CHf2Ru6 in Fm-3m by TASK -> D(E) averaged from about 0.4 eV below to about 0.4 eV above E_F 0.872 states/eV per atom
BIr6Y2 in Fm-3m by PET-OMat-S (machine-learned potential) -> compression modulus 222 GPa
SrMoO4 (strontium molybdate(VI)) in P21/c, point defect Ta_{Mo}, 1 in 4 by DFT-r2SCAN -> M_tot per cell 1 Bohr magnetons, highest spin magnetic moment among all atomic sites 0.705 Bohr magnetons
Mo2Si in I4/mcm, neutral point defect V_{Si}, 24-atom cell, Si-rich by DFT-PBEsol -> formation energy 2.82 eV
Co4NbW in P-3m1, point defect Zr_{Nb}, 1 in 6 by DFT-HSE06 -> D(E) averaged from about 0.4 eV below to about 0.4 eV above E_F 0.830 states/eV per atom
Cu6InO8 in Fm-3m, point defect Cd_{In}, 1 in 4 by DFT (LDA) -> D(E) averaged from about 0.4 eV below to about 0.4 eV above E_F 0.449 states/eV per atom
Pd3AgCu2 in P-3m1, (10-10) surface, 9.4 Å film by DFT-r2SCAN -> average nearest-neighbor distance ⟨d_NN⟩ 2.578 angstrom, z_max − z_min of the slab's atomic positions 8.511 angstrom, shortest nearest-neighbor distance 2.462 angstrom
AgCu3, (110) thin film, about 8 Å thick ({100} on the underlying cubic axes) by DFT-HSE06 (remark: doubtful) -> work function 4.19 eV
Pd4AgSn in C2/m by DFT-PBEsol -> E_f -0.33 eV per atom
Ca4IrO6 in R-3c, point defect Fe_{Ir}, 1 in 4 by DFT-PBEsol -> M_tot per cell 5 Bohr magnetons, highest spin magnetic moment among all atomic sites 1.784 Bohr magnetons
CdCsF6NiRb in F-43m by DFT-HSE06 (remark: not the ground state) -> V/N 16.0 Å^3/atom
AlNbO4 (aluminium niobate) in P2 by DFT-PBEsol -> compression modulus 6 GPa
B4CuLi6O10 in P1, neutral point defect V_{O} (site 8 of 10), 42-atom cell by DFT-PBEsol -> M_tot per cell 2 Bohr magnetons, highest spin magnetic moment among all atomic sites 0.602 Bohr magnetons
Bi2NaO6Ta in R3, point defect Zr_{Ta}, 1 in 4 by DFT-PBEsol -> M_tot per cell 1 Bohr magnetons, highest spin magnetic moment among all atomic sites 0.152 Bohr magnetons
Co in Fm-3m by DFT (LDA) -> net magnetic moment μ 1.53 Bohr magnetons per atom [experimental value: saturation moment per atom 1.7 μB (fcc, bulk phase value)]
BaIn2Y in P4/mmm, point defect Sr_{Ba}, 1 in 8 by DFT-r2SCAN -> substitution energy 0.11 eV
Ag2AlF6K in R-3, point defect Ca_{K}, 1 in 4 by DFT-HSE06 (remark: doubtful: it includes the strain energy of another functional's geometry) -> substitution energy -1.28 eV
LaPd2Rh2Hg in Imm2 by DFT-r2SCAN -> D(E) averaged from about 0.4 eV below to about 0.4 eV above E_F 0.922 states/eV per atom, mixing energy relative to LaPd4Hg and LaRh4Hg in the F-43m structure 36.89 meV/atom
MgO6WZn2 in R3, point defect In_{Zn} (3-fold site), 1 in 8 by vdW-DF2 (remark: doubtful: the moment doesn't fit the electron count, so bands are partly filled on this k-mesh) -> M_tot per cell 0.834 Bohr magnetons, highest spin magnetic moment among all atomic sites 0.193 Bohr magnetons
V6Mo in R-3, (11-20) surface, 11.1 Å film by DFT-HSE06 -> work function 4.14 eV
Al3As2Ga5Sb6 in Pm, neutral point defect V_{Sb} (site 4 of 6), 32-atom cell by DFT-r2SCAN -> average displacement of first-nearest-neighbor atoms away from the defect site -0.099 angstrom, largest host-atom relaxation distance 0.716 angstrom
Ni2PtW in I-4m2, (100) surface, 7.3 Å film by DFT (LDA) -> work function 5.44 eV
Co2Pt, (001) film, about 11 Å thick by DFT-HSE06 -> calculated band gap 0.00 eV
PdRuSc2 in P4/mmm by PET-MAD-S 1.6 (machine-learned potential) -> Hill shear modulus 58.92 GPa, E_Hill 150.3 GPa, second-order elastic constant C11 217.0 GPa, second-order elastic constant C12 49.98 GPa, second-order elastic constant C13 68.47 GPa, second-order elastic constant C33 194.4 GPa